Crystal; System; Method; Remark; ¹⁷O quadrupole coupling constant (C_Q) [MHz]
a-InGaZnO4; "O atom (bonded to 2 In and 2 Zn; 3.66 Å from the defect) at interstitial H (charge +1; as a hydroxyl; nearest metals Zn at 2.3 Å, Zn at 2.3 Å, Zn at 2.6 Å, Zn at 2.6 Å and In at 2.8 Å)"; LAK on r2SCAN geometries; "such values missed their lab check; a learned potential made the glass"; 2.03